First-principles data

HSE06 gives the point defect As_P (site 2 of 2) in hexagonal calcium monophosphide (P6̄2m) (1 out of 36) a substitution energy E_sub of 0.02 eV. TM predicts that the point defect Ti_Si in A15 trimolybdenum silicide (Pm3̄n) (1 out of 8) (remark: doubtful: it includes the strain energy of another functional's geometry) has a substitution energy E_sub of 1.55 eV. PBEsol gives Mn substituting for Ti (next to 8 Rh and 4 Ti) in Ti3Rh2Au (P4/mmm) (1 in 12) a substitution energy E_sub of 0.96 eV. PBEsol gives S substituting for P in TiPt5P (P4/mmm) (1 in 4) a substitution energy E_sub of 1.92 eV. mBEEF predicts that Pb substituting for Si in Si (Ia-3) (1 in 64) (remark: doubtful: it includes the strain energy of another functional's geometry) has a substitution energy E_sub of 1.36 eV. PBEsol gives the point defect P_Mg in wurtzite magnesium telluride (1 out of 24) a substitution energy E_sub of 3.85 eV. optB86b-vdW predicts that the point defect Hg_In (site 1 of 2) in monoclinic In₂N₈Sc₃Y₃ (Pm) (1 out of 4) (remark: doubtful: it includes the strain energy of another functional's geometry) has a substitution energy E_sub of 2.72 eV. MACE-MPA-0 (machine-learned potential) predicts that the point defect K_Sr (10-fold site) in orthorhombic SRO (C222₁) (1 out of 8) has a substitution energy E_sub of 2.92 eV. HSE06 gives the point defect Sb_Pb in a sheet of AtFPb (1 out of 8) (remark: doubtful: it includes the strain energy of another functional's geometry) a substitution energy E_sub of 2.01 eV. MACE-MPA-0 (machine-learned potential) predicts that the point defect Si_As in monoclinic AsBiTe₄Tl₂ (P2/m) (1 out of 4) has a substitution energy E_sub of 0.39 eV. LDA predicts that the point defect Cd_Au in tetragonal AuRu₂Y₃ (P4/mmm) (1 out of 4) (remark: doubtful: it includes the strain energy of another functional's geometry) has a substitution energy E_sub of 0.97 eV. r2SCAN+SOC predicts that P substituting for C (site 2 of 2) in TiNbC (R3m) (1 in 8) has a substitution energy E_sub of 0.94 eV.